[HSE06 hybrid DFT] tetragonal Hf4InSn (space group P4/mcc): density of states within about 0.4 eV of the Fermi energy = 0.504 states/eV per atom
[r2SCAN meta-GGA] C15 ZrMo2: density of states within about 0.4 eV of the Fermi energy = 0.570 states/eV per atom
[r²SCAN+SOC] AlB2-type hafnium diboride, substitutional Al on the Hf site (Al_Hf), 12.5% Al doping: density of states within about 0.4 eV of the Fermi energy = 0.085 states/eV per atom
[HISS] tetragonal SrCa2Ga2 (space group P4/mbm): density of states within about 0.4 eV of the Fermi energy = 0.538 states/eV per atom